Computed values

formula & system & functional & remark & result \\
\hline
gas-phase silylation RhCp(CO)2 + SiH4 → Rh(SiH3)(CO)2 + CpH & - & ωB97M-V//ωB97X-D3(BJ) & not checked against measurements; a lower saddle may exist & ΔH$_{TS}$ (298 K, singlet, step 2 of 2, vs. separated reactants) 137.8 kJ mol⁻¹ \\
gas-phase reaction SiCl(CH3)3 + Si(NH2)(OSiH3)3 → Si(CH3)3(NH2) + SiCl(OSiH3)3 & second reactant: a molecular model of an amino group on oxide; surface modeled: silicon oxynitride & PW6B95-D3(BJ)//ωB97X-D3(BJ) & not checked against measurements & ΔH$_{TS}$ (298 K, singlet, step 2 of 2, vs. separated reactants) 29.9 kJ mol⁻¹ \\
IrCl₃ + H₂ → IrH₂Cl₃ (gas phase, oxidative addition) & - & ωB97M-V//ωB97X-D3(BJ) & this method missed its lab check on activation energies; a lower saddle may exist; strong spin-orbit coupling is left out & enthalpy of the transition state at 298 K relative to the separated reactants for step 2 of 2 on the triplet pathway -6.4 kJ mol⁻¹ \\
bimolecular gas-phase exchange MoOF$_{4}$ + AlH$_{3}$ → MoH(O)F$_{3}$ + AlH$_{2}$F & - & r2SCAN-D4//ωB97X-D3(BJ) & not checked against measurements & ΔH$_{TS}$ (298 K, singlet, step 2 of 2, vs. separated reactants) -109.7 kJ mol⁻¹ \\
gas-phase reaction WCl$_{5}$ + N$_{2}$H$_{4}$ → W(NH$_{2}$NH)Cl$_{4}$ + HCl & - & r2SCAN-D4//ωB97X-D3(BJ) & the same calculation in ωB97M-V missed its lab check on activation energies; a lower saddle may exist; a far lower saddle may exist; strong spin-orbit coupling is left out & transition-state enthalpy at 298 K (relative to the separated reactants, doublet path, step 1 of 2) -41.9 kJ/mol \\
metathesis reaction TiI₄ + Al(C₂H₅)₃ → Ti(C₂H₅)I₃ + Al(C₂H₅)₂I in the gas phase & - & ωB97M-V//ωB97X-D3(BJ) & not checked against measurements & ΔH$_{TS}$ (298 K, singlet, step 2 of 2, vs. separated reactants) -17.8 kJ mol⁻¹ \\
gas-phase ligand exchange Mo(CH2CHCH2)Cp(CO)2 + AlCl3 → Mo(CH2CHCH2)Cl(CO)2 + AlCpCl2 & - & ωB97M-V//ωB97X-D3(BJ) & not checked against measurements & ΔH$_{TS}$ (298 K, singlet, step 1 of 2, vs. separated reactants) 30.5 kJ mol⁻¹ \\
gas-phase ligand exchange Cu(Me-amd) + SiH3N(CH3)2 → Cu(N(CH3)2) + SiH3N(C(CH3)(NCH3))(CH3) & Me-amd: N,N'-dimethylacetamidinate & r2SCAN-D4//ωB97X-D3(BJ) & not checked against measurements & ΔH$_{TS}$ (298 K, singlet, step 1 of 2, vs. separated reactants) -100.5 kJ mol⁻¹ \\
the gas-phase oxidative addition MoCp(CO)(NO) + H2 → MoH2Cp(CO)(NO) & - & r2SCAN-D4//ωB97X-D3(BJ) (ωB97X-V for some structures) & the same calculation in ωB97M-V missed its lab check on activation energies & transition-state enthalpy at 298 K (relative to the separated reactants, quintet path, step 1 of 2) 183.4 kJ/mol \\
gas-phase silylation Ir(C2H4)2Cp + SiH4 → Ir(C2H4)2(SiH3) + CpH & - & ωB97M-V//ωB97X-D3(BJ) & not checked against measurements & ΔH$_{TS}$ (298 K, singlet, step 1 of 2, vs. separated reactants) 105.3 kJ mol⁻¹ \\
gas-phase reaction HN(CH3)2 + SiCl(OSiH3)3 → HCl + Si(OSiH3)3(N(CH3)2) & second reactant: a molecular model of a chloride; surface modeled: silica & PW6B95-D3(BJ)//ωB97X-D3(BJ) & not checked against measurements & ΔH$_{TS}$ (298 K, singlet, step 1 of 2, vs. separated reactants) -1.0 kJ mol⁻¹ \\
the gas-phase ligand exchange WF6 + AlI3 → WF5I + AlFI2 & - & ωB97M-V//ωB97X-D3(BJ) (ωB97X-V for some structures) & not checked against measurements; the saddle lies below the separated products; part of the path wasn't followed, so the barrier may be higher & enthalpy of activation at 298 K measured from the separated reactants along the singlet path 28.0 kJ mol⁻¹ \\
the gas-phase ligand exchange B(CH3)3 + Zn(C2H5)2 → B(CH2CH3)(CH3)2 + Zn(C2H5)(CH3) & - & PW6B95-D3(BJ)//ωB97X-D3(BJ) & not checked against measurements & ΔH$_{TS}$ (298 K, singlet, step 2 of 2, vs. separated reactants) 5.1 kJ mol⁻¹ \\
gas-phase silylation WH2Cp2 + SiH4 → WH2(SiH3)Cp + CpH & - & PBE0-D3(BJ)//ωB97X-D3(BJ) & not checked against measurements; strong spin-orbit coupling is left out & ΔH$_{TS}$ (298 K, singlet, step 1 of 2, vs. separated reactants) 172.7 kJ mol⁻¹ \\
the gas-phase ligand exchange SiHCl3 + Al(N(CH3)2)3 → SiCl3N(CH3)2 + AlH(N(CH3)2)2 & - & ωB97M-V//ωB97X-D3(BJ) & not checked against measurements; part of the path wasn't followed, so the barrier may be higher; a far lower saddle may exist & enthalpy of activation at 298 K measured from the separated reactants along the singlet path 9.1 kJ mol⁻¹ \\
bimolecular gas-phase exchange WF$_{6}$ + BCl$_{3}$ → WClF$_{5}$ + BCl$_{2}$F & - & PBE0-D3(BJ)//ωB97X-D3(BJ) & not checked against measurements & ΔH$_{TS}$ (298 K, singlet, step 2 of 2, vs. separated reactants) 62.6 kJ mol⁻¹ \\